DFT results

* MoWSi4 (P4/mmm), (1 0 1) surface plane, 5.9 Å thick film: PET-MAD-S 1.6 (machine-learned potential) surface energy 2.36 J/m²